Task: estimate the HSE06@PBE result for monoclinic HgCd₃S₄ [Cm] (constrained to the HgZn₃S₄ lattice).
Answer: calculated direct band gap 1.679 eV

Q: What does PBE give for wurtzite AlN?
A: The calculated direct band gap is 4.165 eV.
In the lab, it shows a band gap of 6.1 eV.